First-principles data

reaction [VOF2(H2O)3]⁺ + HF ⇌ [VOF2(HF)(H2O)2]⁺ + H2O in aqueous solution by LC-ωPBE-D3(BJ)/SMD//B3LYP-D4 with no outer waters (remark: not checked against measurements, and ωB97M-V/SMD's mean absolute error on binding constants is 8.1 log units) → logarithm of the equilibrium constant (log_10 K) at 25 °C -4.2